Simulation summary

Formula, System, Theory, Remark, ¹⁷O NMR quadrupolar coupling parameter C_Q [MHz]
InGaZnO4 with an amorphous structure, "O atom (bonded to 2 In and 1 Ga; 2.77 Å from the defect) at an O vacancy holding one H (charge +1; as H on metal; the missing O was bonded to 3 In; nearest metals In at 2.0 Å, In at 2.1 Å, In at 2.3 Å, Zn at 3.1 Å and In at 3.1 Å)", LAK on r2SCAN geometries, such values missed their lab check; a learned potential made the glass, 4.71